Within HSE06, P on Si's site next to a vacancy of C in 4H-SiC (P63mc) (4H polytype, charge 0, spin 1/2, on the quasi-cubic site of C and the quasi-cubic site of Si, about Cs symmetry) is found to have a net spin on all the C atoms of 0.29 electrons, a net spin on all the P atoms of 0.03 electrons and a net spin on all the Si atoms of 0.69 electrons.